Calculated properties

CaMgAuAl (Cmc21)
functional: PET-OMat-S (machine-learned potential)
volume per atom: 22.2 Å^3/atom